DFT results

initially unpassivated ruthenium (0001) surface with chlorine adsorbed to an areal density of 5.3 atoms/nm², 0.76 nm² cell / r2SCAN+rVV10 (remark: from a provisional projection) / initial-state average ICOHP of the back bonds to Ru left unbroken, for surface Ru that gains 1 added Cl neighbours: -1.57 eV / average back-bond ICOHP to Ru after surface modification (unbroken bonds, surface Ru with 1 added Cl): -1.51 eV
initially bare RuAl(110), after adsorbing 8.0 S per nm², 1.00 nm² cell / r2SCAN+rVV10 (remark: from a provisional projection; r2SCAN+rVV10's magnetism here may be an artefact) / mean ICOHP of the intact Al–Ru back bonds before modification, for surface Al bonded to 1 S of the added atoms: -1.89 eV / post-modification mean ICOHP of surviving back bonds to Ru at surface Al bonded to 1 added S: -1.75 eV